DFT results

PbIn2F4 [I4/mmm, no. 139] was studied in HSE, where its computed band gap equals 1.9 eV.